Computed values

According to r²SCAN+rVV10, an O atom (bonded to C, and to Si and Ti of the surface; one of 2 alike) of intact adsorbed Mo(CO)6 on clean (001)-oriented C54 TiSi<sub>2</sub> surface (surface coverage 0.64 nm⁻²) (remark: the thin slab distorts; the surface is metastable, as it has a lower form; at best metastable, as a reacted form is lower) has an oxygen–carbon bond length of 1.48 Å, an oxygen–silicon bond distance to the surface of 1.77 Å, an oxygen–titanium bond distance to the surface of 2.14 Å and a height along the surface normal, measured from the adsorbate-free slab's topmost heavy atom of 1.3 Å.
According to r²SCAN+rVV10, initially clean Si(111)-(2×2) adatom–rest-atom surface after adsorption of 5.2 I atoms per nm² (periodic surface cell, 1.53 nm² in area) (remark: a rebuilt layer, which a real surface needn't reach; this method missed its lab check on level shifts) has a shift of the vacuum level from the unmodified surface, relative to the potential deep in the slab of 0.23 eV.
According to HSE, W on In's site in InGaZnO4 (P2/m) (Ga and Zn ordered in rows, charge +1, spin 1, on the In site with 6 O at a mean 2.19 Å, about C2h symmetry, nucleus: W with 6 O at 2.02 to 2.13 Å, part of the defect and with the most spin) (remark: transition-metal guests' couplings missed their lab check; sensitive to the k-mesh; rough, as it's sensitive to the k-mesh; the orbital term is left out, and may be large; the isotropic part lacks core polarization; in a test radical the isotropic part was over 25% off the all-electron value) has a b(¹⁸³W) (hyperfine tensor with A∥ = a + 2b) of 16.6 MHz.
At the r²SCAN+rVV10 level, rearranged NH<sub>2</sub>/NH-terminated amorphous Si<sub>3</sub>N<sub>4</sub> after adsorption of 6.9 HF/nm² (periodic surface cell, 1.16 nm² in area) (remark: a rebuilt layer, which a real surface needn't reach; one patch of a glass that a learned potential made; the starting surface has a lower form) shows a mean q<sub>Bader</sub>(N) before modification, lifted surface N bonded to 2 added H atoms of -2.19 e, a ⟨q<sub>Bader</sub>⟩ after modification, lifted surface N bonded to 2 added H of -1.36 e, a mean intact N–Si back-bond length prior to modification for a raised surface N atom that binds 2 added H of 1.728 Å and a ⟨d(N–Si)⟩ after modification (unbroken back bonds, lifted surface N bound to 2 added H) of 1.695 Å.
At the r²SCAN on HSE06 geometries level, the Cl<sub>O</sub>–Ge<sub>Al</sub> center in α-aluminium oxide (charge +1, spin 1/2, about C1 symmetry, nucleus: O with 3 Al at 1.86 to 1.97 Å and 1 Ge at 2.21 Å, 2.21 Å from the atom with the most spin) (remark: this charge is never the stable one) shows an atomic spin population (Voronoi partitioning) of 0.051 electrons.
At the r²SCAN level, an O atom (neighbours Zn at 1.89 Å (which has 4 O), Zn at 1.96 Å (4 O), Zn at 2.00 Å (5 O), Zn at 2.18 Å (5 O)) in amorphous oxide of In and Zn in the atomic ratio 1:5 (pristine structure from quench run 4) (remark: not checked against measurements; a learned potential made the glass) shows an O 1s binding energy shift in the initial-state approximation, relative to the O mean in the pristine film of -0.20 eV.
At the r²SCAN+rVV10 level, one N atom on free-standing graphene with a Stone-Wales defect (remark: r2SCAN+rVV10 missed the one such barrier measured; bonds of the sheet break open; a trap on the path costs more to leave; only between two bound sites, not for getting free; leaving the opening costs more) shows a through-sheet diffusion barrier measured from the landing position of 1.35 eV.
At the rev-vdW-DF2 level, the reaction HCl* → Cl* + H* on Al/Cu-terminated η2-CuAl(001) (axes b < c < a) shows a transition-state Cl–H bond length for the bond being broken of 1.47 Å, a magnitude of the TS imaginary frequency with the slab atoms held fixed of 134 1/cm, a net adsorbate charge at the transition state from Bader analysis of -0.33 e and a zero-point vibrational energy correction to the forward reaction barrier of -0.06 eV.
According to harmonic transition-state theory on r²SCAN+rVV10//rev-vdW-DF2, scission of Mo(C<sub>6</sub>H<sub>6</sub>)<sub>2</sub>* into Mo(C<sub>6</sub>H<sub>6</sub>)* and C<sub>6</sub>H<sub>6</sub>* on Si-terminated MoSi<sub>2</sub> (112) in its tetragonal form, precovered with 6.1 Cl atoms per nm² (slab area 1.65 × 10⁻¹⁴ cm² per cell) (remark: the same calculation in rev-vdW-DF2 missed its lab check on clean surfaces' barriers; the surface itself rearranges; includes a transfer of charge that depends on the cell, and is probably overstated; the barrier may be too high, as the path starts above the reactants' lowest state; the layer rearranges into a higher form than its reference, and a lower one may exist; the search may have missed a lower arrangement of the layer; may include a further rebuilding of the surface; only an estimate, as no saddle converged; may be too fast, as any rise to the separated fragments isn't counted) has a 200 °C forward rate constant, log10(k/s⁻¹) of -13.2, a 300 °C forward rate constant, log10(k/s⁻¹) of -8.7 and a 400 °C forward rate constant, log10(k/s⁻¹) of -5.5.
According to HSE, the Si<sub>Hf</sub>–Sr<sub>Hf</sub> center in m-hafnium dioxide (charge -1, spin 1/2, about C1 symmetry, nucleus: O with 1 O at 2.08 Å and 3 Hf at 2.10 to 2.16 Å, with the most spin) (remark: this charge is never the stable one) has a ¹⁷O HFC principal value A<sub>ii</sub> (lowest in magnitude) of 3.22 MHz, an intermediate-magnitude principal value of the ¹⁷O hyperfine tensor of 3.85 MHz, a ¹⁷O HFC principal value A<sub>ii</sub> (greatest in magnitude) of -246 MHz and a core-polarisation term of the isotropic ¹⁷O HFCC of 71.2 MHz.
At the rev-vdW-DF2 level, the splitting of surface-bound HCOOH into surface-bound CHOH and one oxygen adatom on rhodium (111) precovered with methylcyclopentadienyl at an areal density of 1.9 nm⁻² (slab area 1.57 × 10⁻¹⁴ cm² per cell) shows a transition-state O–C bond length for the bond being broken of 2.04 Å, a magnitude of the TS imaginary frequency with the slab atoms held fixed of 380 1/cm, a net adsorbate charge at the transition state from Bader analysis of -0.65 e and a zero-point vibrational energy correction to the forward reaction barrier of -0.03 eV.
According to harmonic transition-state theory on RPBE//rev-vdW-DF2, the reaction Sc(N(CH3)2)3* → Sc(CH3NCH2)(N(CH3)2)2* + H* on Al/Sc-terminated Al3Sc(111) precovered with 6.9 CH3 per nm² (slab area 2.03 × 10⁻¹⁴ cm² per cell) (remark: may be too fast, as any rise to the separated fragments isn't counted; the reactant is unbound in this method, so this means little) has a 200 °C forward rate constant, log10(k/s⁻¹) of -2.1, a 300 °C forward rate constant, log10(k/s⁻¹) of 0.5 and a 400 °C forward rate constant, log10(k/s⁻¹) of 2.4.
According to rev-vdW-DF2, outward migration of atomic nitrogen at the silicon-terminated (021) surface of ZrSi<sub>2</sub> (lattice axes ordered c < a < b, the least strongly bound of 4.9 N/nm² adsorbed atoms (3 per cell), the others staying on the surface, from its preferred site 2.58 to 5.16 Å below the surface up to its preferred site in the top 2.58 Å) (remark: not checked against measurements; a lower route may have been missed) has an overall barrier height excluding zero-point energy of 0.54 eV, a change in the energy barrier on including zero-point energy of -0.03 eV and a pre-exponential factor k<sub>0</sub> of the rate coefficient at 300 °C of 1e+13 s⁻¹.
At the r²SCAN level, an O atom (bonded to 1 In and 3 Zn; 3.75 Å from the defect) at an O vacancy holding one H (charge +1; as H on metal; the missing O was bonded to 1 In and 3 Zn; nearest metals Zn at 2.0 Å, In at 2.2 Å, Zn at 2.3 Å, In at 3.0 Å and Zn at 3.1 Å) in amorphous In-Zn oxide (In:Zn = 1:1) (remark: not checked against measurements; a learned potential made the glass; includes a lasting rearrangement of the glass; without the cell's charged background, about 0.2 eV higher per unit of positive charge; with the core hole its sign may differ) shows an O 1s binding energy shift in the initial-state approximation, relative to the O mean in the pristine film of 0.35 eV and an initial-state O 1s core-level shift (CLS) from the same atom's binding energy in the pristine structure of -0.15 eV.
According to HSE06 on r²SCAN geometries, an O atom (bonded to 4 In; 3.54 Å from the defect) at interstitial H (charge -1; as H on metal; nearest metals In at 1.8 Å, In at 2.0 Å, In at 2.1 Å, Ga at 3.2 Å and In at 3.5 Å) in amorphous oxide of In and Ga in the atomic ratio 2:1 (remark: such values missed their lab check; a learned potential made the glass; usually not the lowest form at this charge) has a C_Q (e²qQ/h) of ¹⁷O of 1.93 MHz.
At the r²SCAN level, a Ga atom (with a share of the trapped electrons; neighbours O at 1.86, 1.93 and 1.98 Å; nearest metal Ga at 2.44 Å; 1.39 Å from the defect) at an O vacancy with one H 3.0 Å away (charge -1; as H on metal; the missing O was bonded to 3 Ga; the metals nearest to the vacant site are Ga at 1.4 Å, Ga at 1.7 Å, Ga at 2.2 Å, Ga at 3.5 Å and Ga at 3.5 Å) in amorphous oxide of In and Ga in the atomic ratio 1:5 (remark: not checked against measurements; a learned potential made the glass; metals trap two of the electrons, and in HSE06 such forms are almost never as stable as charge +1; includes a lasting rearrangement of the glass; without the cell's charged background, about 0.2 eV higher per unit of positive charge; with the core hole its sign may differ) shows a Ga 1s binding energy shift in the initial-state approximation, relative to the Ga mean in the pristine film of 0.09 eV and an initial-state Ga 1s core-level shift (CLS) from the same atom's binding energy in the pristine structure of -0.23 eV.